Calculated properties

Formula	Case	Theory	Remark	Result
β-Si3N4(0001) with 6.0 OH and 6.0 NH per nm², carrying the product of Ru(chd)(CO)3 → Ru(chd)(CO)2* + CO	reaction Ru(chd)(CO)2* + H2 → Ru(chd)(CO)2(H2) (which leaves the surface), 1.50 nm² periodic slab, gas held at 10 Pa	transition-state theory on r²SCAN+rVV10	not checked against measurements; the reference surface relaxed to a lower form; the slab has a lower form	common logarithm of k_des in s⁻¹ for the volatile product at 250 °C 12.9; log10 of the reaction probability per surface collision at 250 °C -4.8
alpha-cristobalite SiO2(101) with 4.9 surface hydroxyls per nm² present as single silanols	reaction O-H* + Ru(EtCp)2 → O-Ru(EtCp)* + EtCpH (Ru(EtCp)2 = bis(ethylcyclopentadienyl)ruthenium) at a full inhibitor layer of (dimethylamino)trimethylsilane (bound by SiMe3(NMe2) + H* → SiC3H9* + C2H7N; 2.5 per nm²), less one molecule per cell,, 1.63 nm² periodic slab, gas held at 10 Pa	transition-state theory on rev-vdW-DF2//r²SCAN+rVV10	not checked against measurements; the separated products may be too high; with estimated vibrations	common logarithm of k_des in s⁻¹ for the volatile product at 250 °C 10.4
bare TiN(100)	reaction [C6H6N]* + Ru(PhEt)(Et-chd) → [C6H6N]Ru(PhEt)* + Et-chd (Ru(PhEt)(Et-chd) = (1-ethyl-1,4-cyclohexadiene)(ethylbenzene)ruthenium) at a full inhibitor layer of aniline (bound by aniline → C6H6N* + ½ H2; 4.5 per nm²), less one molecule per cell,, 1.78 nm² cell, gas at 10 Pa	transition-state theory on optB88-vdW//r²SCAN+rVV10	not checked against measurements; with estimated vibrations	common logarithm of k_des in s⁻¹ for the volatile product at 250 °C 10.9
chlorinated monoclinic HfO2(-111), with 2.3 terminal Cl and 6.9 bridging Cl per nm²	reaction Ru(dmbd)(CO)3 → Ru(dmbd)(CO)2* + CO (Ru(dmbd)(CO)3 = tricarbonyl(2,3-dimethylbutadiene)ruthenium), 1.31 nm² cell, gas at 10 Pa	transition-state theory on HSE06-D3(BJ)//r²SCAN+rVV10	not checked against measurements; includes the strain of a crowded layer	common logarithm of k_des in s⁻¹ for the volatile product at 250 °C 12.9
clean Mo(110)	reaction [C5H13O2Si]* + Mo(CO)6 → [C5H13O2Si]Mo(CO)5* + CO at a full inhibitor layer of trimethoxy(propyl)silane (bound by Si(nPr)(OMe)3 → SiC5H13O2* + CH2O* + ½ H2; 2.0 per nm²), 1.54 nm² periodic slab, gas held at 10 Pa	transition-state theory on optB88-vdW//r²SCAN+rVV10	not checked against measurements; with estimated vibrations	common logarithm of k_des in s⁻¹ for the volatile product at 250 °C 0.3